Simulation summary

Q: What does r2SCAN+rVV10 give for an MFM capacitor at V = 0 (film: Pca21 Hf0.5Zr0.5O2 (001), both electrodes: TiN (111) with Ti termination) (8 cation layers thick, ordered alloy, rock-salt TiN strained to match the film, abrupt interfaces, single domain, polarization referenced to cubic fluorite, 1/2 extra N per outermost cation at the top interface, polarization pointing toward that interface) (remark: not checked against measurements; the reference film became distorted at an interface; includes any change in the interface's reconstruction)?
A: The excess-N formation energy E_f relative to the stoichiometric interface (μ_N from N2 at 0 K, uncorrected) is -3.80 eV per N added.

Q: What does LAK on r2SCAN geometries give for an H atom (neighbours Zn at 1.68 Å (which has 3 O), Zn at 2.01 Å (4 O), Zn at 2.16 Å (4 O); nearest O at 2.55 and 2.70 Å) at interstitial H (charge -1; as H on metal; nearest metals Zn at 1.7 Å, Zn at 2.0 Å, Zn at 2.2 Å, Zn at 3.0 Å and Ga at 3.2 Å) in amorphous oxide of Ga and Zn in the atomic ratio 1:5 (remark: such values missed their lab check, which had only other elements; a learned potential made the glass; usually not the lowest form at this charge)?
A: The ²H quadrupole coupling constant C_Q is 0.039 MHz and the asymmetry η_Q of the quadrupole coupling tensor is 0.17.

Q: What does r²SCAN give for an O atom (bonded to 4 In; 2.74 Å from the defect) at an O vacancy holding one H (charge +1; as H on metal; the missing O was bonded to 3 In and 1 Zn; nearest metals In at 1.9 Å, Zn at 2.0 Å, In at 2.5 Å, In at 3.1 Å and Zn at 3.5 Å) in amorphous mixed oxide of indium, gallium and zinc in the atomic proportions 4:2:3 (remark: not checked against measurements; a learned potential made the glass; without the cell's charged background, about 0.2 eV higher per unit of positive charge; with the core hole its sign may differ)?
A: The initial-state contribution to the O 1s binding energy shift from the average over O atoms in the defect-free film is 0.03 eV and the O 1s binding energy shift in the initial-state approximation, relative to the same atom without the defect is -0.09 eV.

Task: estimate the r²SCAN result for H bound to the Ru vacancy in ruthenium monosilicide (Pm-3m) (H adjacent to 1 Ru and 4 Si) (remark: rough, from a coarse k-mesh).
Answer: Ω_rel -2.3 Å^3

Task: estimate the LAK result for SnSrP (P4/nmm) (structure optimized with r2SCAN) (remark: without dispersion, so weakly bound layers or chains may lie too far apart).
Answer: ballistic-limit conductance per cross-sectional area, current crossing the (001) plane 0.134 ×10¹⁵ S/m², ballistic-limit conductance per cross-sectional area, current crossing the (100) plane 0.350 ×10¹⁵ S/m², ballistic-limit conductance per cross-sectional area, current crossing the (110) plane 0.325 ×10¹⁵ S/m², ballistic-limit conductance per cross-sectional area, current crossing the (101) plane 0.320 ×10¹⁵ S/m² and ballistic-limit conductance per cross-sectional area, current crossing the (111) plane 0.311 ×10¹⁵ S/m²

Q: What does rev-vdW-DF2 give for adsorbed SiHI on Mo(110) (remark: some starts fell apart, so it may be short-lived)?
A: The net adsorbate charge (Bader partitioning of the electron density) is -0.49 e, the work function change upon adsorption at one adsorbate per 1.12 nm² is 0.15 eV and the highest harmonic wavenumber of the adsorbate is 1502 cm-1.

Task: estimate the scalar-relativistic Hartree-Fock result for the isolated neutral Ti–Rh diatomic system (lowest state identified, atoms colliding head-on, vs. initial relative kinetic energy) (remark: not checked against measurements).
Answer: closest-approach distance at 3000 eV 0.4075 Å

Task: estimate the r²SCAN result for a Si dangling bond (backed by two Ge and one Si) with added F near the interface of HfO2/SiO2 on Si0.75Ge0.25(001) strained to Si (0.6 Å into the Si0.75Ge0.25 from interface 4, the lower (001) face of Si0.75Ge0.25 against SiO2) (remark: one site in one model; the site was built around H, so may be tight; a lower structure may be missing; not checked against measurements).
Answer: binding energy of F relative to a free F atom (positive if bound), charge state 0 before and after binding 5.53 eV, E_b vs. free F atom (E_F = E_V of Si0.75Ge0.25, positive when bound) 5.53 eV, binding energy with respect to free atomic fluorine for a mid-gap Fermi level in Si0.75Ge0.25 (positive means favourable) 5.52 eV and F removal energy referenced to the free atom at E_F = E_v + E_g of Si0.75Ge0.25 (positive if bound) 5.23 eV

Q: What does r2SCAN+rVV10 give for NH3 on hydroxyl-covered wurtzite ZnO(0001), bridging OH density 5.6 nm⁻² (molecular adsorption, coverage 0.92 nm⁻²) (remark: not checked against measurements; the slab has an unscreened polarization field; a bond of the surface opens)?
A: The energy of adsorption, negative when adsorption is favorable is -1.08 eV.

Q: What does transition-state theory on r2SCAN+rVV10 give for the reaction [C2H5O]* + MoCl5 → Cl* + [C2H5O]MoCl4 at a full inhibitor layer of ethanol (bound by EtOH + OH* → C2H5O* + H2O; 5.6 per nm²) on Cu2O(100) with 5.6 bridging OH per nm² (a model of copper's native oxide) (1.43 nm² cell, gas at 10 Pa) (remark: not checked against measurements; from a constrained structure, not a true saddle; with estimated vibrations)?
A: The log10 of the reaction probability per impingement at T = 400 °C is -0.3.

Q: What does GGA-PBEsol give for polar orthorhombic (Pca21) Hf0.5Zr0.5O2 with Ca on 3.12% of the cation sites and compensating vacancies on 1.56% of the O sites ((001) film, +2% biaxial strain, Zr16Hf15CaO63 SQS cell, homogeneous polarization switching with polar and spacer layers interchanged) (remark: not checked against measurements)?
A: The polarisation switching barrier is 14.7 meV per formula unit, the energy of the polarization-reversed state with respect to the starting state, for a fixed dopant arrangement is 9.9 meV per formula unit and the spontaneous polarization P_s (half the switched charge along c) is 43.1 μC/cm².

Q: What does r2SCAN on HSE06 geometries give for an oxygen–oxygen defect pair (O_i–O_i) in monoclinic zirconium(IV) oxide (P21/c) (charge +1, spin 1/2, about C1 symmetry, nucleus: O with 1 O at 1.36 Å and 3 Zr at 2.22 to 2.83 Å, part of the defect and with the most spin) (remark: in a test radical the isotropic part was over 25% off the all-electron value)?
A: The ¹⁷O A_iso is -71.5 MHz and the axial component of the ¹⁷O hyperfine tensor, (A∥ − A_iso)/2 is -96.6 MHz.